According to r²SCAN+SOC, a SrAuCuGe2(100) slab [I-4m2, No. 119] (6.5 Å slab) has a density of states within about 0.2 eV of the Fermi level of 0.460 states/eV per atom.
At the PBEsol level, a Te substitutional on Cl (TeCl) in NaCl [Immm, No. 71] (+0.75% (110) epitaxial strain, dopant fraction 1/16) shows a net spin moment of the cell of 0.996 μB and a largest spin moment on one atom of 0.418 μB.
At the PBEsol level, a hexagonal ZrO(10-11) slab [P-62m, No. 189] (5.2 Å slab) shows a surface energy of 1.72 J/m².
At the r2SCAN level, a neutral Ti-site vacancy (VTi) in TiPt6Sn [P4/mmm, No. 123] (32-atom host supercell) shows a mean outward shift of the defect site's first shell of neighbours of -0.004 Å and a largest shift of a host atom of 0.062 Å.
At the r2SCAN level, an As substitutional on Se (AsSe) in BeCu2SiSe4 [I-42m, No. 121] (x_As = 12.5%) shows a calculated widest gap near the Fermi level of 0.597 eV and a calculated gap between filled and empty levels of 0.000 eV.
According to r2SCAN, a ZnInF6(11-20) slab [R-3, No. 148] (10.5 Å slab) has a surface energy of 0.59 J/m².
At the WC level, C15 EuIr2 shows a magnetic moment of 2.09 μB per atom.
At the r2SCAN level, a neutral Ta-site vacancy (VTa) (next to 12 Fe and 4 Ta) in MgTa3Fe8 [P3m1, No. 156] (36-atom supercell, referenced to the pure elements) shows a formation energy of 3.46 eV.
According to HSE06, YMnGeO5 [P-1, No. 2] has a calculated widest gap near the Fermi level of 3.200 eV, a calculated gap between filled and empty levels of 3.200 eV and a largest spin moment on one atom of 3.433 μB.
At the HSE12 level, a Na4AgCl5(11-20) slab [R-3m, No. 166] (5.9 Å slab) shows a calculated band gap of 4.43 eV.
According to SevenNet-0 (machine-learned potential), an In substitutional on Si (InSi) in wurtz-kesterite Ag2FeSiS4 (substituted fraction x = 1/4) has a substitution energy of 0.44 eV.
According to HISS, the (110) surface of YSc4 [I4/mmm] (7.0 Å film) has a work function of 2.74 eV.
According to PBEsol, a (010) surface slab of Co2Pt2NiAl (~7 Å thick, indexed on the ordered crystal's axes, outermost Al replaced by Cu) has a work function of 5.05 eV.
According to PBEsol, MoSi3C4 [Cm, No. 8] has a formation energy of 0.14 eV per atom.
According to HSE06, a neutral Ti-on-Mg antisite (site 1 of 2) in Mg4Ta3TiN8 [R-3m] (32-atom cell, from the pure elements) (remark: doubtful: it includes the strain energy of another functional's geometry) has a formation energy of -1.03 eV.
At the PBEsol level, a RbNaMgO2(001) slab [C2/c, No. 15] (6.9 Å slab) shows a calculated band gap of 1.65 eV.
At the r²SCAN+D3(BJ) level, a neutral Cl self-interstitial (Cl_i) in LiZnCl3 [C2/m, No. 12] (30-atom supercell, referenced to the pure elements) shows a formation energy of 1.06 eV.
According to HSE06, a Ba3Sr(100) slab [C2/m, No. 12] (9.2 Å slab) (remark: doubtful: it includes the strain energy of another functional's geometry) has a surface energy of 0.30 J/m².
According to PBEsol, Hf substituting for V (site 2 of 4) in CaV4O10 [Pm] (1 in 8) (remark: doubtful: the cell isn't fully relaxed) has a density of states within about 0.4 eV of the Fermi level of 0.227 states/eV per atom, a spin polarisation near the Fermi level of 26.76 %, a net spin moment of the cell of 0.923 μB and a largest spin moment on one atom of 0.360 μB.
At the HSE06 level, a S substitutional on O (SO) (next to 2 Ca and 2 Sn) in Ca3Sn2O7 [Cmc21, No. 36] (substituted fraction x = 1/14) shows a lattice constant a of 20.40 Å, a lattice constant b of 5.651 Å, a lattice constant c of 5.713 Å, a mean distance from the doped site to its 4 nearest neighbours of 2.567 Å and a change in volume per atom of 5.065 %.
At the r2SCAN level, Pb substituting for Al in Ni2CuAl [I4/mmm] (1 in 8) shows a lattice constant a of 3.750 Å, a lattice constant c of 6.581 Å, a mean distance from the doped site to its 12 nearest neighbours of 2.629 Å and a change in volume per atom of 2.846 %.
According to SevenNet-0 (machine-learned potential), CaAlSi [I41md, No. 109] has a bulk modulus of 52 GPa.
According to r2SCAN, Ti3MoRh2 [P-3m1, No. 164] has a density of states within about 0.4 eV of the Fermi level of 0.480 states/eV per atom.
At the vdW-DF-C09 level, ZrTi5BSb2 [Amm2, No. 38] shows a density of states within about 0.4 eV of the Fermi level of 0.627 states/eV per atom.